1. adsorbed cyclic CH(SiH₂)CHCHCHCH on the Ti₅Si₃(0001) surface exposing both Si and Ti: rev-vdW-DF2 (remark: the program warned about an electronic state; some starts fell apart, so it may be short-lived) nearest surface Ti distance from adsorbate Si 2.50 angstrom, nearest surface Ti distance from adsorbate H 1.98 angstrom, nearest surface Ti distance from adsorbate C 2.67 angstrom, longest Si–H bond in the adsorbed species 1.60 angstrom, r(Si–C) within the adsorbate 1.96 angstrom, longest C-C bond length in the adsorbate 1.49 angstrom
2. Mo(110), with half a layer of O in threefold hollows (2×1), then modified (added Cl: 3.6 per nm²), recoil ejection of Cl from the surface, kick along the outward normal to the Cl atom, which has 3 Cl-Mo bonds to the surface and is outermost, 1.12 nm² cell at 0 K: r2SCAN (remark: this method missed its lab check on differences between elements' cohesive energies) neutral Cl removal energy at frozen geometry 4.07 eV
3. β-Si₃N₄(0001) surface with 6.0 NH₂ groups and 6.0 NH groups per nm², etch step (*N)2Si(OH)2 + HF(g) → (*N)SiF(OH)2 + *NH (HF breaking the Si-N back bond; once the site has reacted with 1 H2O; the site also has a dative bond to *NH2), 1.50 nm² surface cell: HSE06-D3(BJ)//r²SCAN+rVV10 calculated band gap of the thin slab before the reaction step, including surface states 4.31 eV, pre-reaction highest occupied energy level of the slab with respect to vacuum -5.00 eV, lowest unoccupied level of the slab relative to the vacuum level before reaction -0.69 eV, calculated electronic band gap of the thin slab in the transition structure, with surface states included 4.33 eV
4. monoclinic HfO2 in P21/c, Sr on Hf's site next to Zr on Hf's site, charge -1, spin 1/2, about C1 symmetry, nucleus: Hf with 7 O at 1.97 to 2.28 Å, 2.1 Å from the atom with the most spin: PBEsol on HSE06 geometries (remark: the isotropic part lacks core polarization) A_iso(¹⁷⁷Hf) -15.1 MHz, ¹⁷⁷Hf anisotropic hyperfine parameter b (A∥ = a + 2b) -1.02 MHz
5. LiF(100), ligand transfer F* + Hhfac → hfac* + HF, which hands hfac to a top Li atom (originally bonded to 5 F), 1.18 nm² surface cell: rev-vdW-DF2//r²SCAN+rVV10 (remark: r2SCAN+rVV10 missed its lab check on barriers; a higher saddle may lie on the way; a lower path may exist; no saddle was found; the barrier may be largely the molecule's release from another site; the product has a lower form) Ea,overall (largest rise from any state to a later one, incl. desorption) 1.69 eV
6. tin disulfide in No. 164, 1T, uniaxial stress, tensile along [2-1-10], other stress components fully relaxed: r²SCAN+rVV10 (remark: past the first instability in r2SCAN+rVV10) lateral strain ε_lat parallel to [01-10] at 32.5% axial extension -6.5 %, lateral strain ε_lat parallel to [01-10] at 35% axial extension -6.7 %
7. (Mg, Si)-codoped w-AlN with Mg on 8.33% and Si on 8.33% of cation sites, -1% biaxially strained (0001) film, disorder represented by a single Al₄₀Mg₄Si₄N₄₈ SQS, concerted polarization flip through the flat-layered hexagonal structure: PBEsol (remark: not checked against measurements) polarisation switching barrier 459.3 meV per formula unit, E_reversed − E_initial (dopants fixed in place) 2.0 meV per formula unit, c-axis spontaneous polarization, half the polarization change on switching 139.0 μC/cm2
8. beta-Ga2O3 in C2/m, Be on Ga's site next to a vacancy of O, on the Ga site with 6 O neighbours at a mean 2.00 Å and the O site with 3 Ga neighbours at a mean 1.87 Å, net spin 1 μB at charge 0 and 0 μB at charge -1, in a metastable form at charge 0: HISS (remark: one charge is never the lowest (negative U); such values missed their lab check) vertical emission energy for radiative electron capture at charge state 0 0.75 eV, vertical optical transition energy for electron ionization at q = -1 3.79 eV